SCAN+rVV10 predicts that a sheet of TiBi (space group P4/nmm) (1 layer) has a cleaving energy of 0.46 J/m2.

r2SCAN+rVV10 predicts that a manganese-on-silicon substitution (MnSi) in disilicon dinitride oxide (Si<sub>2</sub>N<sub>2</sub>O) (space group Cmc2<sub>1</sub>) (1 out of 16) (remark: doubtful) has a computed widest DOS gap near the Fermi level E<sub>F</sub> of 1.672 eV.